Calculated properties

## cubic BeCl<sub>2</sub> in I2<sub>1</sub>3
r2SCAN0 results
calculated bandgap: 9.08 eV

## cubic SnYb<sub>3</sub>N in Pm-3m
DFT (r2SCAN) results
magnetization M: 0.00 μ_B/atom